Within r2SCAN, the (100) surface plane of Tl2Sb2SeS3 in P-1 is found to have a surface energy of 0.1 J/m².